GeSe4Sr2 in Ama2 was studied in r²SCAN and r²SCAN+rVV10 (remark: signs depend on the cell's orientation), where its ionic contribution to the Pockels coefficient r42 equals 0.20 pm/V, its ionic contribution to the Pockels coefficient r23 equals -0.03 pm/V, its ionic contribution to the Pockels coefficient r51 equals -0.15 pm/V, its ionic contribution to the Pockels coefficient r13 equals -0.03 pm/V and its ionic contribution to the Pockels coefficient r33 equals 1.15 pm/V.

Within r2SCAN, Ti2FePtSb2 in I-42d (remark: without LO-TO splitting) is found to have a highest Γ-point phonon frequency of 289 cm^-1.